First-principles data

monoclinic Bi3Mn2O7 [Cm, No. 8]; r2SCAN+U; hole effective mass mh* at 12° from the (001) normal 0.75 m₀; hole band mass in a direction inclined at 12° to [100] 2.2 m₀
tetragonal BaAg4Br6 [I-42m, No. 121]; r2SCAN+rVV10; in-plane (ab) hole effective mass 1.3 m₀; hole effective mass along c 7.3 m₀
orthorhombic K2LiCaBr5 [Cmc21, No. 36]; r2SCAN+rVV10; hole mass along the a-axis 2.4 m₀; hole effective mass along c 4.9 m₀; b-axis hole mass mh,b 40 m₀
triclinic C8H11Cl2N3O4 [P-1, No. 2]; r2SCAN+rVV10; b-axis hole mass mh,b 3.6 m₀; hole mass 2° off the bc-plane normal 49 m₀
LuAgSe2 [P-3m1]; DFT (r2SCAN); in-plane (ab) hole effective mass 0.35 m₀; hole effective mass along c 0.67 m₀
orthorhombic Sr2PuS4 [Pbam, No. 55]; r2SCAN+rVV10; b-axis hole mass mh,b 1.7 m₀; hole effective mass along c 3.5 m₀; hole mass along the a-axis 4.4 m₀
rhombohedral NaAcTe2 [R-3m, No. 166]; r2SCAN+rVV10; in-plane (ab) hole effective mass 1.9 m₀; hole effective mass along c 0.48 m₀
monoclinic Li4GeIrO6 [C2, No. 5]; DFT (r2SCAN); hole band mass in a direction inclined at 8° to [100] 1.9 m₀; hole effective mass mh* at 8° from the (001) normal 5.9 m₀; b-axis hole mass mh,b 6.3 m₀